Computed values

DFT (r2SCAN) gives Ti2La3N5Cl2 (space group No. 139) a formation energy of -2.07 eV per atom. DFT (r2SCAN) predicts that PtOsThSi2 (space group No. 129) has a ρ of 12.69 g/cc, a cohesive energy of 6.85 eV per atom and a DOS at the Fermi level of 0.499 per eV per atom. hybrid DFT (HSE06) predicts that Na3PS4 (space group I-43m) has a formation energy of -0.98 eV per atom. G₀W₀@r2SCAN predicts that Li3RhO3 (space group P1) (start: r²SCAN) has a G0W0-corrected r2SCAN minimum direct band gap of 3.68 eV and a lowest direct bandgap relative to the fundamental bandgap (one-shot GW from r2SCAN) of 0.14 eV.